Simulation summary

NaGd₃Ti₂Sb₂O₁₄ (C2/m) by DFT-r2SCAN => depth of the opposite-spin VBM below the overall VBM 0.20 eV, E_CBM(opposite spin) − E_CBM 0.00 eV